Simulation summary

crystal & case & functional & remark & ¹⁷O a$_{iso}$ [MHz] & oxygen-17 principal hyperfine parameter A of smallest magnitude [MHz] & ¹⁷O HFC tensor principal value of intermediate magnitude [MHz] & principal ¹⁷O hyperfine coupling constant of largest magnitude [MHz] \\
\hline
InGaZnO$_{4}$ (amorphous, quench rate = 3 K/ps) & O atom (neighbours Ga at 2.03 Å (which has 4 O), In at 2.15 Å (6 O), In at 2.29 Å (5 O), In at 2.37 Å (6 O); 2.38 Å from the defect) at an O vacancy (charge +1; the missing O was bonded to 1 In, 1 Ga and 1 Zn; nearest metals Ga at 1.6 Å, Zn at 1.8 Å, In at 2.0 Å, Zn at 3.4 Å and In at 3.4 Å) & HSE06 on r2SCAN geometries & not checked against measurements; a learned potential made the glass; this form is never the stable one in HSE06 & -133 & -111 & -112 & -175 \\